InSbSe2 in R-3m, (10-10) surface, 9.6 Å film by hybrid DFT (HSE06) → calculated band gap Eg 0.46 eV
tetragonal CaLa2Zn in #99, (110) surface plane, 5.2 Å thick film by DFT-PBEsol → calculated band gap Eg 0.00 eV
orthorhombic K2HfHF5 in #38 by rSCAN → calculated band gap Eg 5.60 eV
MgHgS2 in Cm, (010) surface, 9.4 Å film by hybrid DFT (HSE06) (remark: doubtful: the cell's symmetry or starting geometry may have kept it from a lower structure) → calculated band gap Eg 2.34 eV
MoSi2-type OsAl2, (101) surface plane, 8.9 Å thick film by HSE12 → calculated band gap Eg 0.00 eV
monoclinic Ca3NbVO8 in #8 by RS-DDH → calculated band gap Eg 6.00 eV
orthorhombic RhPt5 in #65, (100) surface plane, 9.7 Å thick film by hybrid DFT (HSE06) → calculated band gap Eg 0.00 eV
NbCrN in P4/nmm, (110) surface, 10.6 Å film by DFT (r2SCAN) → calculated band gap Eg 0.00 eV
monoclinic HfSnO4 in #13 by DFT-PBEsol → calculated band gap Eg 3.32 eV
monoclinic RbAuO2 in #11 by SCAN0 → calculated band gap Eg 4.40 eV
3R-Lu2CCl2, nanosheet, layer count 1 by HSE06+D3 → calculated band gap Eg 1.78 eV
InBiO2, (10-10) thin film, thickness: approx. 9 Å, indexing: ordered cell, substitution: As for outermost Bi by DFT-PBEsol → calculated band gap Eg 0.00 eV
trigonal Rh2Co in #164, (10-10) surface plane, 4.6 Å thick film by hybrid DFT (HSE06) → calculated band gap Eg 0.00 eV
rhombohedral RbNa2AsCl6 in #148 by TPSSh → calculated band gap Eg 4.51 eV
orthorhombic ordered Ta1.5Nb0.5Ru in #38 by DFT (LDA) → calculated band gap Eg 0.00 eV
tetragonal Ni3Ge in #139, (100) surface plane, 3.6 Å thick film by DFT (LDA) → calculated band gap Eg 0.00 eV
cubic Cs2KCrBr6 in #225, (110) surface plane, 11.8 Å thick film by DFT (r2SCAN) → calculated band gap Eg 1.74 eV
monoclinic Ni2Cu3In5 in #8 by hybrid DFT (HSE06) → calculated band gap Eg 0.00 eV
β-osmium tetraphosphide, (001) surface plane, 18.7 Å thick film by SCAN → calculated band gap Eg 0.66 eV; vs expt.: bulk OsP4 (h, triclinic, P-1): band gap = 0.6 eV (powder, 450 to 500 K, thermal gap, twice the resistivity activation energy, resistivity vs temperature)
tetragonal LaCu2GaGe in #129, (100) surface plane, 4.2 Å thick film by HISS → calculated band gap Eg 0.00 eV
tetragonal BaSr2In3 in #123, (110) surface plane, 8.6 Å thick film by hybrid DFT (HSE06) → calculated band gap Eg 0.00 eV
orthorhombic PtSnSe in #29 by HSEsol+SOC → calculated band gap Eg 0.64 eV
monoclinic In2AlTe3 in #12 by PBEsol+D3(BJ) → calculated band gap Eg 1.12 eV
orthorhombic Sc3Cu in #62 by r2SCAN+D3(BJ)-ATM → calculated band gap Eg 0.00 eV
RbSbO2 in C2/c, (001) surface, 4.7 Å film by DFT-PBEsol → calculated band gap Eg 2.42 eV
hexagonal FrMnBr3 in #194 by hybrid DFT (HSE06) (remark: not the ground state) → calculated band gap Eg 3.60 eV
orthorhombic ScAu3 in #59 by hybrid DFT (HSE06) → calculated band gap Eg 0.00 eV
monoclinic Ca6SeTe5 in #12 by r2SCAN+D3(BJ)-ATM+SOC → calculated band gap Eg 1.74 eV
orthorhombic Ba4PdAu3 in #25 by DFT (r2SCAN) → calculated band gap Eg 0.00 eV
tetragonal FeCoPd2P2 in #115 by hybrid DFT (HSE06) → calculated band gap Eg 0.00 eV
tetragonal TiAl3N4 in #139, (100) surface plane, 8.2 Å thick film by HSE03 → calculated band gap Eg 0.00 eV
Pd4Au5, (100) thin film, ~8 Å slab cut parallel to {110} of the cubic parent structure, with Ag occupying the outermost Au sites by DFT (r2SCAN) → calculated band gap Eg 0.00 eV